r²SCAN predicts that V2FeGa (space group Ama2, No. 40) has a bulk modulus B of 209 GPa.
GGA-PBEsol predicts that the Cu_Mo defect in MoP (space group P3m1, No. 156) (1 in every 18 substituted) (remark: doubtful) has a ΔE_sub of 2.50 eV.
BLYP predicts that the In_Pd defect (site 1 of 5) in MgPd14Sb (space group P4/mmm, No. 123) (1 in every 28 substituted) has a density of states within about 0.4 eV of the Fermi energy of 1.021 states/eV per atom.
N12 gives the Mo_Cr defect in BaCrO4 (space group I41/a, No. 88) (1 in every 10 substituted) (remark: doubtful: it includes the strain energy of another functional's geometry) a ΔE_sub of -1.30 eV.